CuSbS2 [Cmc21, #36] by DFT (r2SCAN) -> electronic part of the relative permittivity (ε_el) 11.08, lowest zone-center optical phonon frequency 42 cm⁻¹, highest zone-centre vibrational frequency including the LO shift 344 cm⁻¹
KLi3Se2 [C2/m] by DFT-PBEsol -> electronic part of the relative permittivity (ε_el) 4.19, lowest zone-center optical phonon frequency 48 cm⁻¹, highest zone-centre vibrational frequency including the LO shift 511 cm⁻¹, total hyperbolic bandwidth 226 cm⁻¹